Calculated properties

crystal, symmetry, method, cross-section at the first peak of the P K edge by the Bethe-Salpeter equation [Mb]
BF6P, "P1, #1", the Bethe-Salpeter equation for an X-ray absorption spectrum (on r²SCAN's bands), 1.27
CuAu-ordered GaAs0.5P0.5, "P-4m2, #115", the Bethe-Salpeter equation for an X-ray absorption spectrum (on r²SCAN's bands), 0.33
PF3, "Pnma, #62", the Bethe-Salpeter equation for an X-ray absorption spectrum (on r²SCAN's bands), 1.25